Simulation summary

Formula, Space group, Case, Method, Result
L10 VRh, -, "double counting: fixed, bands: pbesol, kelvin: 600", "PBEsol+DMFT at 600 K with a fixed double counting, paramagnetic", DMFT bandgap E_g in the PM phase 0.0 eV; DMFT mass enhancement 1.34; γ_DMFT per f.u. 7.2 mJ/(mol K²); largest dynamically screened local magnetic moment along a single axis in the paramagnetic phase (DMFT) 0.35 μB; largest equal-time local moment ⟨m_z²⟩^(1/2) from dynamical mean-field theory (DMFT) 1.91 μB
MoAu5P4, Cmc2_1, -, r2SCAN+rVV10, enthalpy of formation -0.10 eV/atom
Fe5SiB2, I4/mcm, -, PBEsol+DMFT at 600 K with a fixed double counting, "spectral weight on magnetic ions normalised to the total at the poorer edge of the DMFT energy gap, assigned 0 if there is no gap or a broad band sets it 0.00 %"
rock-salt BeO, -, -, r²SCAN, net spin moment 0.00 μB per atom
Nb4V3Mn11, P-3m1, (10-10) surface, r²SCAN, surface formation energy 2.21 J/m²
HgMnTe(001), P4/nmm, -, r2SCAN+rVV10, surface formation energy 0.19 J/m²
CuGa2O4, Pmma, -, r2SCAN+U, calculated direct gap E_g^dir 0.65 eV
Cs2KZrSF5, I4mm, -, r²SCAN, D_calc 3.73 g/cm3; formation energy ΔE_cp relative to the most competing phases -4 meV per atom; E_coh 4.69 eV/atom
Sr4O3, P-3m1, -, r²SCAN, D_calc 4.45 g/cm3; formation energy ΔE_cp relative to the most competing phases 51 meV per atom; E_coh 4.74 eV/atom; Fermi-level density of states 0.15 per eV per atom
MnFeIn2O6, Pmmn, -, r2SCAN+U, "site magnetic moment (max.) 3.83 μB; saturation magnetisation μ_0M_s 0.00 T; lowest energy among non-FM spin configurations, referenced to FM -145 meV per magnetic atom"
Pb2SbI, R-3m, -, r2SCAN+rVV10, net spin moment 0.00 μB per atom
Zn3AlAs3, C2/m, -, r2SCAN+rVV10, D_calc 5.08 g/cm3; formation energy ΔE_cp relative to the most competing phases 19 meV per atom; E_coh 2.86 eV/atom
BiRuO4, C2, -, r2SCAN+rVV10, bulk elastic modulus 89 GPa
Hf3Fe2CuSn3, P-62m, "double counting: fixed, bands: pbesol, kelvin: 600", "PBEsol+DMFT at 600 K with a fixed double counting, paramagnetic", DMFT bandgap E_g in the PM phase 0.0 eV; DMFT mass enhancement 1.83; γ_DMFT per f.u. 25.7 mJ/(mol K²); largest dynamically screened local magnetic moment along a single axis in the paramagnetic phase (DMFT) 0.74 μB; largest equal-time local moment ⟨m_z²⟩^(1/2) from dynamical mean-field theory (DMFT) 1.92 μB
Gd2SiO5, P21/c, -, r²SCAN, enthalpy of formation -3.57 eV/atom
Ca11Fe2O14, P-3m1, -, r2SCAN+U, enthalpy of formation -2.99 eV/atom
HfSe, P-6m2, -, r²SCAN, D_calc 11.06 g/cm3; E_coh 5.78 eV/atom; Fermi-level density of states 0.063 per eV per atom
V2Fe3RuBeSi(101), Pmm2, non-spin-polarized, r²SCAN, surface formation energy 3.60 J/m²
Na2AgCoF7, C2/c, -, r2SCAN+U, enthalpy of formation -2.23 eV/atom
Li16Ba3Te11, R-3m, -, r2SCAN+rVV10, net spin moment 0.00 μB per atom
Ge3Si, R-3, -, r²SCAN, calculated E_gap 0.00 eV
Ti, P6/mmm, -, r²SCAN, enthalpy of formation 0.00 eV/atom
Ag4TaSb3O12(11-20), R3m, -, r²SCAN, surface formation energy 1.19 J/m²
Cd3IrO6, P2/c, -, r²SCAN, D_calc 8.35 g/cm3; formation energy ΔE_cp relative to the most competing phases 55 meV per atom; E_coh 3.76 eV/atom